Calculated properties

- TbNi2B2C in I4/mmm, (100) surface, 7.0 Å film: MACE-MPA-0 (machine-learned potential) surface energy 1.94 J/m²